First-principles data

According to PET-OMat-S (machine-learned potential), Mo4S3Te2Se3 (Pm) (remark: doubtful: it includes the strain energy of another functional's geometry) has an energy of mixing from Mo4S3Te5 and Mo4S3Se5 in the Pm structure of 3.126 meV/atom. According to PET-OMat-S (machine-learned potential), Mo4S3TeSe4 (Pm) (remark: doubtful: it includes the strain energy of another functional's geometry) has an energy of mixing from Mo4S3Te5 and Mo4S3Se5 in the Pm structure of 7.532 meV/atom.